According to DFT (r2SCAN), Cu<sub>12</sub>Sr (#139) has an interband imaginary permittivity ε″ at 3 eV of 9.0 and an interband imaginary permittivity ε″ at 5 eV of 4.2.